Calculations on the neutral Tiᵢ defect in ordered Hf₀.₂₅Ti₀.₇₅O₂ (Cm, #8) (36-atom supercell, referenced to the pure elements) with r2SCAN yield a formation energy of -0.15 eV.